Simulation summary

PET-MAD-S 1.6 (machine-learned potential) gives ZnSiN2 (space group R3m) an elastic constant C<sub>44</sub> of 81.86 GPa.

PET-OMat-S (machine-learned potential) predicts that Cd<sub>5</sub>Zn<sub>5</sub>Sr<sub>2</sub> (space group P-6m2) has an elastic constant C<sub>44</sub> of 20.19 GPa.

EAM (force field) predicts that CuCoTa<sub>2</sub> (space group P4/mmm) (remark: doubtful: it relaxed to a cell whose proportions differ from the given one's by over 8%) has an elastic constant C<sub>44</sub> of 117.9 GPa, a Poisson's ratio (Voigt–Reuss–Hill average) of 0.357, a longitudinal acoustic velocity (polycrystalline average) of 3.648 km s⁻¹, a transverse acoustic velocity v<sub>T</sub> in polycrystalline form of 1.718 km s⁻¹ and a Debye temperature Θ<sub>D</sub> from the average sound velocity of 238.3 K.

SevenNet-0 (machine-learned potential) gives SnRuBa<sub>2</sub>O<sub>6</sub> (space group P4/mmm) (remark: not the ground state) an elastic constant C<sub>44</sub> of 72.03 GPa.